DFT results

Compound; Symmetry; System; Functional; Remark; Result
gaseous WHCl5; -; name: pentachlorohydridotungsten; ωB97X-D3(BJ); -; maximum Cl-W-H angle 133 °
cubic Ta; Im-3m; in tension along [100], other stresses relaxed; r2SCAN; -; "minimum Ta–Ta distance at maximum stress among atoms that are neighbors in the unstrained crystal 2.93 Å; maximum Ta-Ta distance at maximum stress among pairs that are neighbors at zero strain 3.84 Å"
gaseous OsH2; -; name: osmium dihydride; CCSD(T)//ωB97X-D3(BJ); "not checked against measurements; spin-contaminated"; vertical electron affinity (VEA) 0.91 eV
a-InGaZnO4; -; "O atom (neighbours Ga at 1.84 Å (which has 3 O), Ga at 1.86 Å (4 O), In at 2.18 Å (6 O); 2.9 Å from the defect) at an O vacancy (charge +1; the missing O was bonded to 1 In, 1 Ga and 2 Zn; nearest metals Ga at 1.9 Å, Zn at 2.3 Å, In at 2.4 Å, Zn at 2.4 Å and In at 3.6 Å)"; r2SCAN; "a learned potential made the glass; it may ionize in a larger cell; this form is never the stable one in HSE06"; "l = 0 component of the spin population in the atom's PAW augmentation sphere 0.005 electrons; p contribution to the atom's net spin in its projector augmented-wave (PAW) sphere 0.052 electrons"
an O vacancy near the interface of monoclinic HfO2(001) on amorphous SiO2; -; 0.6 Å into the amorphous SiO2 from interface 1, total charge 0, reaction: the O vacancy + H2 → 2 H on its cations; HSE06; "one path at one site in one model; a lower spin state wasn't relaxed; not checked against measurements"; "activation energy of the forward reaction 0.42 eV; reverse activation energy 1.94 eV"
(111) surface of aluminum carrying 0.9 Br per nm² on the terrace; -; etch step *Al + *Br → AlBr(g) (the Al is an adatom, and takes Br from the terrace), 1.10 nm² cell; r2SCAN+rVV10; -; zero-point correction to the reaction energy to the separated products -0.02 eV
CCCCC* → CCCC* + C* step on the tetragonal MoSi2(112) surface with Si termination; -; -; harmonic transition-state theory on RPBE//rev-vdW-DF2; the surface itself rearranges; "log10 k_f(200 °C) in s⁻¹ -6.1; log10 k_f(300 °C) in s⁻¹ -2.6; log10 k_f(400 °C) in s⁻¹ -0.2; log10 of the reverse rate constant in s⁻¹ at 300 °C, per site at unit coverages 4.6"
polar orthorhombic HfO2; Pca2_1; Ta_{Hf} center, in its lowest form at each charge; HSE06; "the supercell may bias an open shell's anisotropy; not checked against measurements"; "dΔE_f/dε for (001) in-plane biaxial strain (positive in tension), q = -1, ε_F = 0 at the VBM -13 meV/%; dE_f/dε (uniaxial stress ∥ [100], tensile ε > 0, q = -1, E_F = E_VBM) 27 meV/%"
MoS2 multilayer with 3 layers ordered AbA, CaC, AbA from bottom to top; -; sites lettered from the bottom, anions in capitals; LDA; "not checked against measurements; the LDA lacks long-range dispersion"; E_b per interface 12.67 meV/Å^2
gallium zinc oxide (amorphous, 1 Ga per 2 Zn); -; "Zn atom (with a share of the trapped electrons; neighbours O at 1.98, 2.00 and 2.07 Å; nearest metal Ga at 2.35 Å; 5.37 Å from the defect) at an O vacancy holding one H (charge -1; as H on metal; the missing O was bonded to 2 Ga and 1 Zn; nearest metals Zn at 1.6 Å, Ga at 1.8 Å, Zn at 3.0 Å, Ga at 3.2 Å and Zn at 3.3 Å)"; r2SCAN; "such values missed their lab check; a learned potential made the glass; metals trap two of the electrons, and in HSE06 such forms are almost never as stable as charge +1; the sign means little, as η is near 1"; "C_Q(⁶⁷Zn) -18.9 MHz; asymmetry parameter η of the electric field gradient tensor 0.99"
one Cd atom on free-standing single-layer h-BN with a one-ring hole of six atoms, mono-H-terminated at its 6 rim atoms; -; where it lands; r2SCAN+rVV10; this method missed its lab check; magnitude of z relative to the sheet midplane 2.63 Å
gas-phase reaction Ru(chd)(CO)2 + Si(OH)(NH2)3 → RuH(OSi(NH2)3)(chd)(CO)2; -; "second reactant: a molecular model of a silanol on nitride; surface modeled: silicon nitride; chd: 1,3-cyclohexadiene"; ωB97X-D3(BJ); the new group bends back onto the metal, which a surface may not allow; "H–O distance in the product (broken bond) 2.71 Å; residual H···O Mayer bond order in the product after cleavage of that bond 0.00; Ru–H internuclear separation for the product's new bond 1.59 Å; product Mayer bond order for the newly created Ru–H bond 0.81; Ru–O internuclear separation for the product's new bond 2.10 Å; product Mayer bond order for the newly created Ru–O bond 0.49"